DFT results

* Ni2RhTe4 (space group P-1, triclinic): DFT-r2SCAN CIELAB lightness 77, redness (a*) 0.00, CIELAB b* (+ yellow, − blue) 3, CIELAB chroma C* 3
* Ru2Rh5Pt2 (space group P-1, triclinic): DFT-r2SCAN CIELAB lightness 92, redness (a*) 0.00, CIELAB b* (+ yellow, − blue) 2, CIELAB chroma C* 2
* CaNi4In (space group F-43m, cubic): DFT-r2SCAN CIELAB lightness 83, redness (a*) 1, CIELAB b* (+ yellow, − blue) 17, CIELAB chroma C* 17
* Ru2AlSn (space group P4/mmm): DFT-r2SCAN CIELAB lightness 70, redness (a*) -6, CIELAB b* (+ yellow, − blue) -5, CIELAB chroma C* 8
* HfTiW (space group Imma): DFT-r2SCAN CIELAB lightness 79, redness (a*) 0.00, CIELAB b* (+ yellow, − blue) -6, CIELAB chroma C* 6
* SrIr2InSn (space group P4/nmm, tetragonal): DFT-r2SCAN CIELAB lightness 79, redness (a*) 1, CIELAB b* (+ yellow, − blue) 4, CIELAB chroma C* 4
* Ca2Fe5B4 (space group Fmmm, orthorhombic): DFT-r2SCAN CIELAB lightness 72, redness (a*) -1, CIELAB b* (+ yellow, − blue) 3, CIELAB chroma C* 3
* NbCuZnGa (space group Pmmm, orthorhombic): DFT-r2SCAN CIELAB lightness 70, redness (a*) 0.00, CIELAB b* (+ yellow, − blue) -3, CIELAB chroma C* 3